DFT results

Calculations on Se incorporated on the N sublattice (Se_N) in 2H-AlN (charge 0, spin 1/2, about Cs symmetry, nucleus: Se with 4 Al at 2.28 to 2.36 Å, part of the defect, 2.36 Å from the atom with the most spin) with HSE06 (remark: the isotropic part lacks core polarization; in a test radical the isotropic part was over 25% off the all-electron value) yield a smallest-magnitude principal Se-77 HFCC of -3.14 MHz, a principal value of A(⁷⁷Se) of intermediate magnitude of -4.04 MHz and a largest-magnitude principal value of the ⁷⁷Se hyperfine tensor of -4.13 MHz.